{"formula": "CaMgCdS3", "sg": "P-62m", "xc": "PET-OMat-S (machine-learned potential)", "energy of formation [eV/atom]": -1.23}
{"formula": "SnBi", "sg": "I-4m2", "case": "(100) surface, 9.3 Å film", "xc": "DFT (PBE)", "work function [eV]": 4.15}
{"formula": "LaYO3(11-20)", "sg": "P3m1", "case": "film thickness 3.8 Å", "xc": "DFT (PBEsol)", "electron affinity [eV]": 1.49}
{"formula": "YSc2InN4", "sg": "P2/m", "xc": "DFT (PBEsol)", "remark": "doubtful", "mean electronic relative permittivity": 10.44, "long-wavelength refractive index (mean over directions)": 3.231}